DFT results

According to r²SCAN, a Zn atom (bonded to 4 O at 1.90 to 1.98 Å) in amorphous GaZnO_x (Ga/Zn = 1/5) (defect-free, quenched sample 6) (remark: such values missed their lab check; a learned potential made the glass) has an electric quadrupole interaction constant C_Q(⁶⁷Zn) of -17.4 MHz and a η (EFG) of 0.71.
According to HSE06 on r2SCAN geometries, a Zn atom (bonded to 4 O at 1.94 to 1.99 Å) in amorphous GaZnO_x (Ga/Zn = 1/1) (defect-free, quenched sample 7) (remark: such values missed their lab check; a learned potential made the glass; the sign means little, as η is near 1) has an electric quadrupole interaction constant C_Q(⁶⁷Zn) of -6.6 MHz.
According to r²SCAN, a Zn atom (with a share of the trapped electrons; neighbours O at 1.88 and 1.95 Å; nearest metal Zn at 2.44 Å; 2.88 Å from the defect) at an O vacancy holding one H (charge -1; as H on metal; the missing O was bonded to 4 Zn; nearest metals Zn at 1.8 Å, Zn at 1.8 Å, Zn at 2.0 Å, Zn at 2.1 Å and Zn at 2.9 Å) in amorphous InZnO_x (In/Zn = 1/2) (remark: such values missed their lab check; a learned potential made the glass; it may ionize in a larger cell; metals trap two of the electrons, and in HSE06 such forms are almost never as stable as charge +1) has an electric quadrupole interaction constant C_Q(⁶⁷Zn) of 45.8 MHz and a η (EFG) of 0.55.
According to LAK on r2SCAN geometries, a Zn atom (bonded to 4 O; 3.86 Å from the defect) at an O vacancy holding one H (charge +1; as H on metal; the missing O was bonded to 3 In and 1 Zn; nearest metals In at 2.0 Å, In at 2.1 Å, Zn at 2.5 Å, In at 2.6 Å and Zn at 3.2 Å) in a-InGaZnO (In:Ga:Zn = 2:1:3) (remark: such values missed their lab check; a learned potential made the glass) has an electric quadrupole interaction constant C_Q(⁶⁷Zn) of 22.7 MHz.
According to r²SCAN, a Zn atom (bonded to 4 O; 3.55 Å from the defect) (the higher in coupling of 2 such) at interstitial H (charge -1; as H on metal; nearest metals Zn at 1.6 Å, In at 1.9 Å, Zn at 2.7 Å, Zn at 3.0 Å and Zn at 3.1 Å) in amorphous In-Zn oxide (In:Zn = 1:3) (remark: such values missed their lab check; a learned potential made the glass; usually not the lowest form at this charge) has an electric quadrupole interaction constant C_Q(⁶⁷Zn) of 27.1 MHz and a η (EFG) of 0.65.
At the LAK on r2SCAN geometries level, a Zn atom (bonded to 4 O; to 5 O without the defect; 3.29 Å from the defect) at an O vacancy holding one H (charge +1; as H on metal; the missing O was bonded to 2 Ga and 1 Zn; nearest metals Ga at 1.8 Å, Zn at 2.0 Å, Ga at 2.8 Å, Zn at 3.3 Å and Ga at 3.5 Å) in amorphous In-Ga-Zn oxide (In:Ga:Zn = 1:3:2) (remark: such values missed their lab check; a learned potential made the glass; includes a lasting rearrangement of the glass) shows an electric quadrupole interaction constant C_Q(⁶⁷Zn) of -41.0 MHz.
At the HSE06 on r2SCAN geometries level, a Zn atom (bonded to 4 O at 1.95 to 2.10 Å) in amorphous Ga-Zn oxide (Ga:Zn = 5:1) (defect-free, quenched sample 7) (remark: such values missed their lab check; a learned potential made the glass; the sign means little, as η is near 1) shows an electric quadrupole interaction constant C_Q(⁶⁷Zn) of 17.9 MHz.
At the LAK on r2SCAN geometries level, a Zn atom (bonded to 4 O; 2.72 Å from the defect) at an O vacancy holding two H (charge +2; as one H on metal and a hydroxyl; the missing O was bonded to 2 Ga and 1 Zn; nearest metals Ga at 1.9 Å, Ga at 1.9 Å, Ga at 2.9 Å, Zn at 3.0 Å and Zn at 3.3 Å) in amorphous GaZnO_x (Ga/Zn = 1/2) (remark: such values missed their lab check; a learned potential made the glass) shows an electric quadrupole interaction constant C_Q(⁶⁷Zn) of 17.3 MHz.
According to HSE06 on r2SCAN geometries, a Zn atom (bonded to 3 O; to 4 O without the defect; 2.44 Å from the defect) at an O vacancy holding one H (charge +1; as H on metal; the missing O was bonded to 2 Ga and 1 Zn; nearest metals Ga at 2.1 Å, Zn at 2.4 Å, Ga at 2.5 Å, Ga at 2.6 Å and Zn at 3.2 Å) in amorphous GaZnO_x (Ga/Zn = 2/1) (remark: such values missed their lab check; a learned potential made the glass) has an electric quadrupole interaction constant C_Q(⁶⁷Zn) of 53.9 MHz.
At the r²SCAN level, a Zn atom (bonded to 5 O; 3.96 Å from the defect) at an O vacancy (charge 0; the missing O was bonded to 4 Zn; nearest metals Zn at 1.7 Å, Zn at 1.7 Å, Zn at 1.8 Å, Zn at 2.4 Å and Zn at 3.2 Å) in amorphous InZnO_x (In/Zn = 1/5) (remark: such values missed their lab check; a learned potential made the glass; the sign means little, as η is near 1) shows an electric quadrupole interaction constant C_Q(⁶⁷Zn) of 21.5 MHz and a η (EFG) of 0.93.
According to HSE06 on r2SCAN geometries, a Zn atom (bonded to 4 O; 3.94 Å from the defect) at interstitial H (charge +1; as a hydroxyl; nearest metals Zn at 2.4 Å, Zn at 2.4 Å, Zn at 2.6 Å, Ga at 2.8 Å and Zn at 2.8 Å) in amorphous In-Ga-Zn oxide (In:Ga:Zn = 1:3:6) (remark: such values missed their lab check; a learned potential made the glass; includes a lasting rearrangement of the glass) has an electric quadrupole interaction constant C_Q(⁶⁷Zn) of -20.2 MHz.
According to LAK on r2SCAN geometries, a Zn atom (bonded to 4 O; 2.98 Å from the defect) at an O vacancy holding one H (charge +1; as H on metal; the missing O was bonded to 1 In, 2 Ga and 1 Zn; nearest metals Ga at 1.8 Å, In at 2.0 Å, Ga at 2.6 Å, Zn at 3.1 Å and Ga at 3.2 Å) in amorphous In-Ga-Zn oxide (In:Ga:Zn = 3:2:1) (remark: such values missed their lab check; a learned potential made the glass) has an electric quadrupole interaction constant C_Q(⁶⁷Zn) of 39.5 MHz.
According to HSE06 on r2SCAN geometries, a Zn atom (bonded to 4 O; 3.54 Å from the defect) at an O vacancy with one H 3.8 Å away (charge -1; as H on metal; the missing O was bonded to 1 Ga and 2 Zn; the metals nearest to the vacant site are In at 1.6 Å, In at 1.8 Å, Zn at 1.9 Å, Zn at 3.5 Å and In at 3.6 Å) in amorphous In-Ga-Zn oxide (In:Ga:Zn = 5:1:3) (remark: such values missed their lab check; a learned potential made the glass; it may ionize in a larger cell; metals trap two of the electrons, and in HSE06 such forms are almost never as stable as charge +1) has an electric quadrupole interaction constant C_Q(⁶⁷Zn) of 28.5 MHz.
At the r²SCAN level, a Zn atom (bonded to 4 O; 3.50 Å from the defect) at interstitial H (charge -1; as a hydroxyl; nearest metals Ga at 2.5 Å, In at 2.7 Å, In at 3.0 Å, Ga at 3.1 Å and Zn at 3.1 Å) in a-InGaZnO (In:Ga:Zn = 1:2:1) (remark: such values missed their lab check; a learned potential made the glass; it may ionize in a larger cell; metals trap two of the electrons, and in HSE06 such forms are almost never as stable as charge +1) shows an electric quadrupole interaction constant C_Q(⁶⁷Zn) of 30.7 MHz and a η (EFG) of 0.28.
According to HSE06 on r2SCAN geometries, a Zn atom (bonded to 5 O at 1.96 to 2.26 Å) in a-InGaZnO (In:Ga:Zn = 5:1:6) (defect-free, quenched sample 5) (remark: such values missed their lab check; a learned potential made the glass) has an electric quadrupole interaction constant C_Q(⁶⁷Zn) of -23.2 MHz.
At the HSE06 on r2SCAN geometries level, a Zn atom (bonded to 4 O; 3.61 Å from the defect) at an O vacancy (charge +2; the missing O was bonded to 3 In and 1 Zn; nearest metals Zn at 2.0 Å, In at 2.2 Å, In at 2.6 Å, Zn at 2.8 Å and In at 3.2 Å) in a-InGaZnO (In:Ga:Zn = 2:1:2) (remark: such values missed their lab check; a learned potential made the glass) shows an electric quadrupole interaction constant C_Q(⁶⁷Zn) of -16.6 MHz.